DFT results

r2SCAN molecular dynamics predicts that the recoil ejection of O from the surface of amorphous SiO2 with 4.1 Si-CH3 per nm² (kick along the outward normal to the O atom, which has 2 O-Si bonds to the surface and lies 1.86 Å below the highest atom, 1.45 nm² cell at 0 K, one trajectory after a recoil of 10.5 eV) (remark: a learned potential made the glass) has a force pulling the O back (at 4.95 fs) of 6.85 eV/Å, a force pulling the O back (at 11.02 fs) of 7.03 eV/Å, a force pulling the O back (at 19.48 fs) of 3.82 eV/Å, a force pulling the O back (at 31.48 fs) of 1.21 eV/Å, a force pulling the O back (at 47.98 fs) of 0.38 eV/Å and a force pulling the O back (at 65.98 fs) of 0.11 eV/Å.